Simulation summary

orthorhombic HfGeTe4(010) covered by cubic LiBr(100), coincidence cell 2 was studied in r²SCAN+rVV10, where its work of separation equals 0.160 J/m2, its smallest cross-interface atomic separation equals 3.06 Å and its dipole potential step across the interface equals 0.237 eV.

Within r²SCAN+rVV10, Fm-3m TaN(100) on Fm-3m MgO(100), fit 2 (remark: this method failed a lab check: work of separation) is found to have a work of separation of 2.46 J/m2.

Pm-3m ScF3(110) on R-3 CaSnF6(01-12) was studied in r²SCAN+rVV10, where its work of separation equals 0.912 J/m2, its smallest cross-interface atomic separation equals 2.10 Å and its dipole potential step across the interface equals 1.63 eV.

Fd-3m YNi2(111) on P-3m1 CaMg2As2(0001) was studied in r²SCAN+rVV10 (remark: this method failed a lab check: work of separation), where its work of separation equals 2.03 J/m2.

Within r²SCAN+rVV10, Mo(110)/V2C(110) is found to have a work of separation of 4.65 J/m2, a work of adhesion W_ad (at most 2γ_metal) of 4.65 J/m2, a θ_c of 67.6 degrees and an interface spacing of 1.82 Å.

cubic Co(111) covered by hexagonal Sr(0001) was studied in r²SCAN+rVV10, where its work of separation equals 2.36 J/m2, its smallest cross-interface atomic separation equals 2.95 Å and its contact potential across the interface equals -2.40 eV.

F-43m CdSe(110) on R-3m CuInO2(01-12) was studied in r²SCAN+rVV10, where its work of separation equals 0.932 J/m2, its smallest cross-interface atomic separation equals 2.36 Å and its dipole potential step across the interface equals 0.483 eV.

Within r²SCAN+rVV10, tetragonal BaMoO4(001) covered by cubic BaO(100) is found to have a work of separation of 0.691 J/m2, a smallest cross-interface atomic separation of 2.70 Å and a dipole potential step across the interface of -1.40 eV.

Within r²SCAN+rVV10, trigonal Ba5Nb4O15(0001) covered by rhombohedral Ba3V2O8(0001) is found to have a work of separation of 1.54 J/m2, a smallest cross-interface atomic separation of 2.75 Å and a dipole potential step across the interface of -0.576 eV.

Within r²SCAN+rVV10, I-42d AgAlS2(110) on R-3m TlBiS2(01-12) is found to have a work of separation of 0.735 J/m2, a smallest cross-interface atomic separation of 2.28 Å and a dipole potential step across the interface of 0.688 eV.

P4/nmm BiOI(001) on Pbca ZnSb(100) was studied in r²SCAN+rVV10, where its work of separation equals 0.224 J/m2, its smallest cross-interface atomic separation equals 3.67 Å and its dipole potential step across the interface equals -0.106 eV.

P63/mmc Zr(10-10) on P63/mmc PtSb(10-11), fit 3 was studied in r²SCAN+rVV10, where its work of separation equals 3.81 J/m2, its smallest cross-interface atomic separation equals 2.55 Å and its contact potential across the interface equals -1.19 eV.

Within r²SCAN+rVV10, Fm-3m Rh(111) on Fm-3m Co2MnGa(111) is found to have a work of separation of 4.84 J/m2, a smallest cross-interface atomic separation of 2.42 Å and a contact potential across the interface of 1.05 eV.

Within r²SCAN+rVV10, Pnma SrZrO3(001) on Pbam Bi2Al4O9(100) is found to have a work of separation of 1.05 J/m2, a smallest cross-interface atomic separation of 1.86 Å and a dipole potential step across the interface of 1.19 eV.

tetragonal Na2HgO2(001) covered by cubic NaBr(100) was studied in r²SCAN+rVV10, where its work of separation equals 0.243 J/m2, its smallest cross-interface atomic separation equals 2.33 Å and its dipole potential step across the interface equals 0.792 eV.

orthorhombic MgSiN2(010) covered by hexagonal Ti5Si3(10-10) was studied in r²SCAN+rVV10 (remark: this method failed a lab check: work of separation), where its work of separation equals 2.66 J/m2.